Simulation summary

wurtzite GaN, lithium atom occupying a gallium lattice site neighboring an aluminum atom occupying a gallium lattice site, charge 0, spin 1, about C1 symmetry, nucleus: Ga with 4 N at 1.92 to 1.94 Å, 1.94 Å from the atom with the most spin / PBEsol on HSE06 geometries / quadrupole coupling eQVzz/h of ⁶⁹Ga 9.35 MHz / net spin on the atom (in its Voronoi cell) -0.001 electrons
diffusion of the pair of substitutional Co and a vacancy on Si sites along the (114)[1-10] symmetric tilt grain boundary in C11b WSi2 / DFT-PBEsol (remark: not checked against measurements) / migration barrier (along [1-10]) 2.37 eV / migration barrier (along [22-1]) 4.39 eV / migration barrier in the easiest direction minus the bulk's 1.99 eV / migration barrier in the easiest direction minus the bulk's, plus the segregation energy -2.73 eV
hafnon (HfSiO4), manganese atom occupying a hafnium lattice site, charge +1, spin 2, about Cs symmetry, nucleus: O with 1 Si at 1.64 Å, 1 Mn at 1.89 Å and 1 Hf at 2.19 Å, 1.89 Å from the atom with the most spin, mean of 2 alike / PBEsol on HSE06 geometries (remark: the ground state is unsure) / isotropic ¹⁷O hyperfine coupling a -0.04 MHz / axial ¹⁷O hyperfine coupling b (A∥ = a + 2b) 2.40 MHz / net spin on the atom (in its Voronoi cell) 0.000 electrons
F_O defect in a-In-Ga-Zn-O with a cation ratio of In:Ga:Zn = 2:1:2, at an O site originally bonded to Ga at 1.78 Å, Ga at 1.91 Å, In at 2.15 Å / DFT-r2SCAN (remark: a learned potential made the glass; not checked against measurements; one site in one model) / Fermi level, counted upwards from the conduction band minimum, at which the ion takes two electrons and parts into a neutral O vacancy and a distant ion (charge +1) 0.84 eV
distorted, bare (100) slab of cubic TaN, O atom (bonded to 2 Ta of the surface) of adsorbed atomic O, coverage 0.65 per nm² / RPBE ΔSCF on r²SCAN+rVV10 geometries (remark: not checked against measurements; the thin slab distorts; the surface is metastable, as it has a lower form; a lower magnetic state wasn't used; the slab is probably too thin, so it may be 0.4 eV off; a bond of the surface opens) / core-level O 1s binding-energy shift (relative to O bonded to 2 H in gaseous H2O, after adding the adsorbate-free surface's work function) -6.30 eV
Si diffusion along the coincidence interface of Rh(111) with Si-terminated 3C-SiC(111), matched at 4:3 surface cells, rotated by 30°, SiC strained by 0.7% and 0.7% / DFT-PBEsol (remark: the same calculation in r2SCAN missed its lab check; an idealized interface) / segregation energy from its most stable site in bulk Rh (negative if bound) -0.07 eV
gaseous GaCl(OH)2, name: chlorodihydroxogallium / binary-encounter-Bethe (BEB) theory on G0W0 levels//ωB97X-D3(BJ) (remark: this method missed its lab check) / peak total electron-impact ionization cross section 9.75 Å²
N3≡Ga• dangling bond near the Al2O3/Al0.25Ga0.75N(0001) interface, 0.9 Å into the Al0.25Ga0.75N from interface 1, the Ga face, (0001), of Al0.25Ga0.75N against Al2O3, total charge 0, reaction: Ga-H → bare Ga + H on a nearby anion / DFT-r2SCAN (remark: one path at one site in one model; only H's modes are counted; not checked against measurements) / zero-point correction to the forward barrier (with hydrogen) -0.045 eV / zero-point correction to the forward barrier (with deuterium) -0.032 eV / zero-point correction to the reverse barrier (with hydrogen) -0.130 eV / zero-point correction to the reverse barrier (with deuterium) -0.092 eV / zero-point correction to the reaction energy (with hydrogen) 0.085 eV / zero-point correction to the reaction energy (with deuterium) 0.060 eV
amorphous oxide of In and Ga in the atomic ratio 1:5, Ga atom (neighbours O at 1.86, 1.90, 1.91 and 1.97 Å; nearest metal Ga at 2.79 Å; 1.82 Å from the defect) at an O vacancy with one H 3.0 Å away (charge 0; as H on metal; the missing O was bonded to 3 Ga; the metals nearest to the vacant site are Ga at 1.6 Å, Ga at 1.8 Å, Ga at 2.2 Å, Ga at 3.5 Å and Ga at 3.5 Å) / HSE06 on r²SCAN geometries (remark: not checked against measurements; a learned potential made the glass; this method's Ga and In couplings were 30 to 70% too small in two measured radicals; the isotropic part lacks core polarization; this form is never the stable one in HSE06) / isotropic ⁶⁹Ga hyperfine coupling 391 MHz / principal ⁶⁹Ga hyperfine value (smallest in size) 366 MHz / principal ⁶⁹Ga hyperfine value (middle in size) 370 MHz / principal ⁶⁹Ga hyperfine value (largest in size) 438 MHz
Ce-doped Zn2SnO4 (P4122), 12.5% Ce_Zn, 3.1×10²¹ cm⁻³, periodic array of neutral dopants, site beside 4 O, at the undoped r2SCAN lattice, no spin-orbit coupling / DFT-r2SCAN (remark: not checked against measurements) / band velocity relative to the undoped band's (corrected for the array's band folding, at the Fermi surface) 0.97 / spectral weight kept by the unfolded band (at the Fermi surface) 80 % / share of the band on Ce (at the Fermi surface) 8.0 % / share of the band on the replaced atom before doping (at the Fermi surface) 3.3 %
adsorbate-free Ru(0001), band of the antisymmetric C-H stretch of CH2 bonded to C and three Ru (one mode per cell) at the reacting site before the step ZnEt* → Zn* + Et* (earlier: ZnEt2 dissociates at its bond to Et), 1.0 nm² cell / rev-vdW-DF2 (remark: not checked against measurements) / infrared intensity (per cell, field normal to the surface) 0.2 km/mol
ZrO2 + 6.25 at.% Sr (cation basis), orthorhombic Pbca, antipolar, with 3.12% of O sites empty to balance the dopant charge, clamped to the polar phase's (001) plane at +2% biaxial strain, in its own lowest orientation, one quasi-random Zr30Sr2O62 cell / DFT-r2SCAN (remark: not checked against measurements) / energy relative to the polar Pca21 film -23.6 meV per formula unit
wurtzite AlN, magnesium atom occupying an aluminum lattice site neighboring a germanium atom occupying an aluminum lattice site, charge -1, spin 1/2, about C1 symmetry, nucleus: Al with 4 N at 1.84 to 1.90 Å, 3.22 Å from the atom with the most spin / DFT-HSE06 (remark: this charge is never the stable one) / quadrupole coupling eQVzz/h of ²⁷Al -4.56 MHz / field-gradient asymmetry η 0.51 / net spin on the atom (in its Voronoi cell) 0.015 electrons / net s spin on the atom (in its PAW sphere) 0.002 electrons / net p spin on the atom (in its PAW sphere) 0.004 electrons / net d spin on the atom (in its PAW sphere) 0.002 electrons
alpha-SnO, nitrogen atom occupying an oxygen lattice site neighboring a fluorine atom occupying an oxygen lattice site, charge 0, C2 symmetry, local vibrational mode: the only one / HSE06 at r²SCAN's lattice (remark: its lab check passed, but had no case like this) / harmonic wavenumber (72-site cell, one k-point) 576 cm-1
gaseous BMe3(OMe2), name: (dimethyl ether)trimethylboron / binary-encounter-Bethe (BEB) theory on Hartree-Fock orbitals with an ωB97M-V threshold (remark: not checked against measurements) / electron energy at the peak of the ionization cross section 76 eV
corundum (Al2O3), zirconium atom occupying an aluminum lattice site neighboring a silicon atom occupying an aluminum lattice site, charge -1, spin 1/2, about C1 symmetry, nucleus: Zr with 6 O at 2.10 to 2.23 Å, part of the defect and with the most spin / r²SCAN on HSE06 geometries (remark: this charge is never the stable one) / net spin on the atom (in its Voronoi cell) 0.615 electrons